Calculated properties

| Formula | System | Theory | Remark | Result |
|---|---|---|---|---|
| dissociative ionization of gaseous MoOClBr into MoClBr + O⁺ + 2 e⁻ by electron impact | - | B2GP-PLYP-D3(BJ)//ωB97X-D3(BJ) | not checked against measurements | thermochemical threshold at 0 K 20.54 eV |
| non-crystalline SiO$_{2}$ with an areal fluorine density of 4.1 atoms nm⁻² | RuO4 adsorbed, 1.45 nm² supercell, gas pressure 10 Pa | transition-state theory on optB88-vdW//r²SCAN+rVV10 | not checked against measurements; one patch of a glass that a learned potential made; the slab has a lower form | log₁₀ of the equilibrium fractional surface coverage of the undissociated molecule at 250 °C, reactions excluded -6.2 |